Computed values

the reaction HCOOH* → COOH* + H* on Ru(0001) precovered with 3.1 Me-amd per nm², 1.59 nm² cell, Me-amd: N,N'-dimethylacetamidinate / optB88-vdW//rev-vdW-DF2 (remark: the same calculation in rev-vdW-DF2 missed its lab check on clean surfaces' barriers; it binds differently on the clean surface; the clean surface's cell may differ in width) / change in apparent activation energy relative to the clean surface, both measured from the gas phase: 0.43 eV
reaction Pt(CH3)2(CO)2(g) + HCOOH(g) → Pt(s) + CO2(g) + 2 CO(g) + 2 CH4(g) / rev-vdW-DF2 (remark: this method missed its lab check, putting depositions too far uphill) / electronic reaction energy ΔEr: -0.77 eV / reaction free energy at 200 °C with each gas at 1 bar: -2.63 eV / reaction free energy at 300 °C with each gas at 1 bar: -2.98 eV / reaction free energy at 400 °C with each gas at 1 bar: -3.32 eV
amorphous InGaZnO4 of low density (5.53 g/cm³), In atom (bonded to 5 O; to 6 O without the defect; 2.74 Å from the defect) at an O vacancy with one H 2.5 Å away (charge -1; as H on metal; the missing O was bonded to 4 In; the metals nearest to the vacant site are In at 1.9 Å, In at 2.0 Å, In at 2.5 Å, In at 2.7 Å and Ga at 3.6 Å) / HSE06 on r2SCAN geometries (remark: such values missed their lab check, which had only other elements; a learned potential made the glass; metals trap two of the electrons, and in HSE06 such forms are almost never as stable as charge +1; includes a lasting rearrangement of the glass) / QCC C_Q for In-115: 234 MHz
(110) surface of CuCl, reaction Cu(SMe2)2* + Cl* → Cu vacancy + CuCl(SMe2)2(g) at a top Cu atom (originally bonded to 3 Cl), surface unit cell of 1.60 nm² / r2SCAN+rVV10 (remark: not checked against measurements; the whole slab distorted, so it may not be the real surface) / ΔE_des of the etch product: 2.33 eV
Ge adatom on free-standing monolayer 2H-MoSe2 / rev-vdW-DF2 / most stable charge state for EF at midgap: 0.00 e
(110) surface of ZnF2, ligand transfer F* + SnCl4 → Cl* + SnFCl3, which hands Cl to a top Zn atom (originally bonded to 5 F), surface unit cell of 1.65 nm² / transition-state theory on rev-vdW-DF2//r2SCAN+rVV10 (remark: r2SCAN+rVV10 missed its lab check on barriers; a higher saddle may lie on the way; the products lie above the transition state) / log10(k/s⁻¹) from the adsorbed state at 150 °C: 10.3 / log10(k/s⁻¹) from the adsorbed state at 250 °C: 10.6 / log10(k/s⁻¹) from the adsorbed state at 350 °C: 10.8
hydroxyl-free, siloxane-reconstructed α-quartz SiO2(0001) surface, N atom (in C3H8N; bonded to 2 C, and to 2 Si of the surface) of the adsorbed product of the step Hf(NEtMe)4 → Hf(NEtMe)3* + NEtMe*, coverage = 0.70/nm2 / r2SCAN on r2SCAN+rVV10 geometries (remark: the product may have lower forms) / Bader effective charge of nitrogen in the ground state: -1.63 e / Bader charge on N in the core-hole state, including the charge of the hole: -1.38 e / adsorbate's uptake of Bader electrons in response to core ionisation (overstates the charge transfer): 0.20
3C-silicon carbide (space group F-43m), C_Si–V_Si, 3C polytype, charge -1, spin 3/2, about Cs symmetry, nucleus: Si with 4 C at 1.83 to 1.94 Å, 3.51 Å from the atom with the most spin, mean of 2 alike / r2SCAN on HSE06 geometries / spin density integrated over the atom's Voronoi cell: 0.004 electrons
Si-O bond breaking by H3PO4(aq) in SiGe modeled as a SiH2(GeH3)-OH cluster, 3 additional explicit water molecules, 1 M etchant, direct pathway without adduct formation / r2SCAN-D4/SMD//B3LYP-D4 (remark: this method missed its lab check) / G(reactant complex) − G(separated reactants) at 25 °C: 20.4 kJ mol⁻¹ / Gibbs free energy of the transition state (Si–O formation, Si–O cleavage and 3 H transfers) relative to the separated reactants at 25 °C: 60.5 kJ mol⁻¹ / Gibbs free energy of the product complex relative to the separated reactants at 25 °C: 3.8 kJ mol⁻¹
monoclinic HfO2 (space group P21/c), Ta on Hf's site next to Y on Hf's site, charge -1, spin 1/2, about C1 symmetry, nucleus: Ta with 7 O at 2.00 to 2.24 Å, part of the defect and with the most spin / PBEsol on HSE06 geometries (remark: transition-metal guests' couplings missed their lab check; the orbital term is left out, and may be large; the isotropic part lacks core polarization) / axial component b of the ¹⁸¹Ta hyperfine tensor (A∥ = A_iso + 2b): -61.4 MHz
inverse spinel zinc orthostannate (space group P4122), Li_Zn, 4a site, CN = 6 (O), d_avg = 2.12 Å / HSE06 (remark: the host's gap may be too narrow; not checked against measurements) / charge-state transition level (1+/1-) referenced to the VBM: 0.66 eV / charge-state transition level (1+/1-) under the CBM: 2.65 eV
the reaction SiCl4* → SiCl3* + Cl* on Si-terminated tetragonal MoSi2(112) precovered with 16.9 Si per nm², 1.24 nm² cell / harmonic transition-state theory on r2SCAN+rVV10//rev-vdW-DF2 (remark: the same calculation in rev-vdW-DF2 missed its lab check on clean surfaces' barriers; the layer has a lower arrangement that the search missed; the surface itself rearranges; counts from the reactant's rearranged layer; DFT didn't follow the whole path; may be too fast, as any rise to the separated fragments isn't counted) / log10 of the probability of reaction per surface impingement from the gas at 300 °C: -3.8